Computed values

compound & system & method & mean separation of the defect's silicon atom from 4 neighbouring nitrogen atoms [angstrom] \\
\hline
α-gallium nitride & In-Si pair (In$_{\mathrm{Ga}}$–Si$_{\mathrm{Ga}}$), charge +1, C1 symmetry & HSE06 at r2SCAN's lattice & 1.776 \\